Calculated properties

a mean-field microkinetic model on RPBE//rev-vdW-DF2 (worse than guessing on published processes) predicts that the Mo((CH3)3CN)2Cl2/(CH3)2NNH2 thermal ALD process for Mo on Mo(110) (doses: 10 Pa for 2 s then 100 Pa for 10 s, with 5 s purges) (remark: this model missed its lab check; the model has no sink for the precursor's carbon, so any that stays limits growth; no growth of Mo, with solid MoC favoured; that may be false, as this functional puts deposition too far uphill) has a net Mo growth per cycle (100 °C) of 0.00 atoms/nm².
a mean-field microkinetic model on optB88-vdW//rev-vdW-DF2 (worse than guessing on published processes) gives thermal ALD of MoSi2 on Si-terminated hexagonal MoSi2(10-11) from Mo(N(CH3)2)4, then SiHCl3, then H2 (doses: 10 Pa for 2 s then 100 Pa for 10 s then 100 Pa for 10 s, with 5 s purges) (remark: this model missed its lab check; growth from the precursor alone may be false; the model has no sink for the precursor's carbon, so any that stays limits growth; saturation is unsure, as dense layers rebuild the surface; unlimited, CVD-like growth from an endless supply of gas, off the film's composition, with solid MoC favoured; the precursor alone deposits more if its residues can form a compound; not yet steady) a net Mo growth per cycle (300 °C) of 440 atoms/nm² and a net Si growth per cycle (300 °C) of 1.9 atoms/nm².
a mean-field microkinetic model on RPBE//rev-vdW-DF2 (worse than guessing on published processes) gives thermal atomic layer deposition of Mo2N from MoI4 followed by H2 and then NH3 on the Mo/N-terminated (001) surface of β-Mo2N (doses: 10 Pa for 2 s then 100 Pa for 10 s then 100 Pa for 10 s, with 5 s purges) (remark: this model missed its lab check; the model lacks some of a nitride's states, so a lack of growth may be false; growth from the precursor alone may be false; saturation is unsure, as dense layers rebuild the surface; unlimited, CVD-like growth from an endless supply of gas, off the film's composition) a net Mo growth per cycle (300 °C) of 0.33 atoms/nm², a net N growth per cycle (300 °C) of 0.018 atoms/nm², a net Mo growth per cycle (400 °C) of 18 atoms/nm² and a net N growth per cycle (400 °C) of 0.22 atoms/nm².